Simulation summary

Crystal, Theory, Remark, E_seg relative to the most stable bulk Mo site (negative = bound) [eV]
B diffusion along the Σ7 (321)[-111] symmetric tilt grain boundary in bcc Mo, PBEsol, the same calculation in r2SCAN missed its lab check, -2.86